According to LDA, Sb2STe2 [Cm, no. 8] has a theoretical lowest direct band-gap energy E_dir of 0.354 eV.
At the MACE-MPA-0 (machine-learned potential) level, barium lead iridium oxide (BaPbIrO4) [I4mm, no. 107] (remark: without LO-TO splitting) shows a highest optical phonon frequency at Γ of 535 cm⁻¹.
According to PET-MAD-S 1.6 (machine-learned potential), indium gallium oxide (InGaO3) [R3c, no. 161] (+1.6% isotropic strain within the (0001) plane) (remark: without LO-TO splitting) has a highest optical phonon frequency at Γ of 635 cm⁻¹.
According to PBE, SbTaO4 [Cmmm, no. 65] has a bulk elastic modulus of 148 GPa.